Simulation summary

Task: estimate the DFT-PBEsol result for the band of the bend of NH bonded to two Si (the 2nd highest in wavenumber of 4 such; one mode per cell) at the reacting site after the step N-H* + SiCl4 → N-SiCl3* + HCl on β-Si3N4(0001) with 6.0 NH2 and 6.0 NH per nm² (1.5 nm² cell) (remark: not checked against measurements; the product may have lower forms; rough, from few k-points).
Answer: absolute IR intensity A per cell (E ∥ surface, both directions summed) 220 km/mol

Task: estimate the DFT (r2SCAN) result for a Li–vacancy defect pair (Li_Ga–V_O) in monoclinic gallium sesquioxide (on the Ga site with 6 O neighbours at a mean 2.00 Å and the O site with 3 Ga neighbours at a mean 1.87 Å, net spin 1 μB at charge -1 and 0 μB at charge -2, in a metastable form at charge -1) (remark: one charge is never the lowest (negative U); the host also self-traps holes; such energies were too low in their lab check).
Answer: vertical photoluminescence energy for hole capture at charge -2 0.65 eV and E_opt (vertical), hole photoionization to the valence band from charge -1 3.01 eV

Q: What does LAK ΔSCF on r2SCAN geometries give for an In atom (neighbours O at 2.07, 2.08, 2.17, 2.23 and 2.24 Å; nearest metal Zn at 3.08 Å; 3.94 Å from the defect) at an O vacancy (charge +2; the missing O was bonded to 3 In and 1 Zn; nearest metals In at 2.0 Å, Zn at 2.3 Å, In at 2.4 Å, In at 2.7 Å and In at 3.5 Å) in amorphous indium zinc oxide with an atomic In:Zn ratio of 1:3 (remark: not checked against measurements; a learned potential made the glass; includes a lasting rearrangement of the glass; without the cell's charged background, about 0.2 eV higher per unit of positive charge)?
A: The In 3d core-level shift (CLS) from the mean In binding energy in the pristine film is 0.00 eV.

Q: What does r2SCAN+rVV10 give for planar-constrained hexagonal h-GaN with 16.7% of the cations replaced by Zn and 16.7% by Hf (clamped to the wurtzite phase's (0001) plane at +2% biaxial strain, one quasi-random Ga32Zn8Hf8N48 cell)?
A: The Bader charge of Ga (average) is 1.69 e, the Bader charge of Zn (average) is 1.12 e, the Bader charge of Hf (average) is 2.36 e and the Bader charge of N (average) is -1.70 e.

Task: estimate the r2SCAN on HSE06 geometries result for Zn on Ga's site next to Zn on Ga's site in wurtzite GaN (P63mc) (charge -1, spin 1/2, about Cs symmetry, nucleus: Zn with 4 N at 1.99 to 2.06 Å, part of the defect, 2.06 Å from the atom with the most spin, mean of 2 alike) (remark: the isotropic part lacks core polarization).
Answer: ⁶⁷Zn isotropic hyperfine interaction A_iso -32.5 MHz and axial hyperfine parameter b(⁶⁷Zn) (where A∥ = a + 2b) 5.55 MHz

Q: What does RPBE//r2SCAN+rVV10 give for the reaction O-H* + O-Mn(EtCp)* → (O)2Mn* + EtCpH (later ligand exchange; following O-H* + Mn(EtCp)2 → O-Mn(EtCp)* + EtCpH; the grafted Mn is bonded to one O and one OH of the surface) on amorphous SiO2 with 4.1 OH per nm² (1.45 nm² cell) (remark: r2SCAN+rVV10 missed its lab check on barriers; one patch of a glass that a learned potential made; the reference surface isn't in its lowest form)?
A: The forward barrier from the beginning of the reaction path is 0.57 eV, the backward barrier from the adsorbed products is 0.41 eV and the overall activation energy, largest rise from any state to a later one, with desorption included is 0.57 eV.

Q: What does HSE06//r2SCAN+rVV10 give for the clean SrO-terminated tetragonal SrTiO3(001) surface after substitution of 0.8 O nm⁻² by 2 Cl each (1.21 nm² cell)?
A: The E_vac(modified) − E_vac(unmodified), each relative to the potential deep in the slab is 1.66 eV.

Q: What does ωB97M-V/SMD//B3LYP-D4 with no outer waters give for the aqueous conversion of [Mn(C2H7NO)2(H2O)2]²⁺ (distorted octahedral, sextet, ligand bound by 2 alcohol OH and 2 amine N, protonated at coordinated alcohol O ×2) to [Mn(C2H7NO)2(H2O)3]²⁺ (octahedral, sextet, ligand bound by 1 alcohol OH and 2 amine N, protonated at alcohol O and coordinated alcohol O) (balanced by liquid water; ligand, in any protonation state: ethanolamine) (remark: not checked against measurements)?
A: The ΔG⦵ at 25 °C is 16.2 kJ mol⁻¹.

Task: estimate the ωB97M-V//ωB97X-D3(BJ) result for the B(CH2)(CH3)2 + HBr abstraction channel of the gas-phase Br + B(CH3)3 reaction.
Answer: κ_Eck at 100 °C for the highest-lying TS 1, κ_Eck at 200 °C for the highest-lying TS 1, κ_Eck at 300 °C for the highest-lying TS 1 and κ_Eck at 400 °C for the highest-lying TS 1

Q: What does detailed balance with unit sticking on RPBE//rev-vdW-DF2 give for Ni(CH2CHCH2)2 adsorbed on Al-terminated Ni2Al3(10-11) (remark: the same calculation in rev-vdW-DF2 missed its lab check on binding energies; some starts fell apart, so it may be short-lived)?
A: The log10(k_des/s⁻¹) at 200 °C is -5.4, the log10(k_des/s⁻¹) at 300 °C is -1.6 and the log10(k_des/s⁻¹) at 400 °C is 1.1.

Q: What does hybrid DFT (HSE06) give for a F–H defect pair (F_O–H_i) in cubic magnesium monoxide (Fm-3m, #225) (charge +1, spin 1/2, about C3v symmetry, nucleus: H with 4 Mg at 1.89 to 2.00 Å, 3 O at 1.92 to 1.93 Å and 1 F at 1.98 Å, part of the defect and with the most spin) (remark: this charge is never the stable one)?
A: The isotropic component of the ¹H hyperfine tensor is 1140 MHz, the ¹H anisotropic hyperfine constant b (A∥ = a + 2b) is 0.74 MHz, the Voronoi atomic spin population ρ is 0.510 electrons, the local s-channel spin population (PAW-sphere projection) is 0.294 electrons and the p contribution to the site's PAW-sphere spin magnetisation is 0.001 electrons.

Task: estimate the PBEsol ΔSCF on r2SCAN+rVV10 geometries result for an F atom (bonded to 3 La of the surface; F-surface La 2.38 to 2.65 Å) of reacted hexafluorobutadiene (split into 3 × F (on La) and C4F3 (on La and O)) on clean hexagonal La2O3(0001) (coverage 0.83 per nm²) (remark: its lab check passed, but had no case like this; other products may be lower; a little less sure, as it converged slowly).
Answer: F 1s BE (vs. E_vac of the adsorbate-free surface, one-point calibration to experiment) 688.89 eV

Task: estimate the transition-state theory on PBEsol with r2SCAN+rVV10's prefactor result for W/Cu(110) (single adatom, 1.5% biaxial compression) (remark: not checked against measurements; the adatom is metastable, as it's lower once it enters or rearranges the surface; the adatom is partly embedded, or the surface buckles under it).
Answer: surface-diffusion hop rate per path, second-lowest-barrier direction, 25 °C 5.6e-28 s⁻¹, surface-diffusion hop rate per path, second-lowest-barrier direction, 100 °C 6.2e-20 s⁻¹, surface-diffusion hop rate per path, second-lowest-barrier direction, 250 °C 9.2e-11 s⁻¹ and surface-diffusion hop rate per path, second-lowest-barrier direction, 400 °C 1.1e-05 s⁻¹

Q: What does PBEsol + non-self-consistent spin-orbit coupling on rescaled r2SCAN geometries give for a free-standing (100) nanofilm (thickness 0.79 nm) of cubic platinum dialuminide (Fm-3m, #225) (5 atomic layers, both faces Al-terminated, 300 K, current along [001]) (remark: not checked against measurements)?
A: The ballistic Landauer conductance per unit width at μ − E_F = -0.2 eV is 6.96 G₀/nm, the ballistic Landauer conductance per unit width at μ − E_F = -0.1 eV is 6.96 G₀/nm, the ballistic Landauer conductance per unit width at μ − E_F = +0.1 eV is 7.00 G₀/nm and the ballistic Landauer conductance per unit width at μ − E_F = +0.2 eV is 6.90 G₀/nm.

Q: What does optB86b-vdW on r2SCAN geometries give for Be on B's site in NbB2 (P6/mmm) (remark: not checked against measurements)?
A: The dissolution energy of Be with elemental bulk Be and B as reference states is 0.02 eV.

Task: estimate the ωB97X-D3(BJ) result for the transition state of the gas-phase ligand exchange NbH3Cp2 + AlCl3 → NbH3CpCl + AlCpCl2 (singlet path, step 1 of 2).
Answer: length of the Nb–C bond that is cleaved in the reaction 2.50 Å, MBO of the Nb–C bond that breaks in the reaction 1.07, length of the Al–Cl bond that is cleaved in the reaction 2.15 Å, MBO of the Al–Cl bond that breaks in the reaction 0.92, d(Nb–Cl) for the bond formed by the reaction 2.89 Å and niobium-chlorine bond order from Mayer analysis for the bond that the reaction forms 0.33